First-principles data

Calculations on Co(i) in Ti2AlC in No. 194 with RPBE on r2SCAN geometries yield a magnetic moment of Co of 0.44 μB.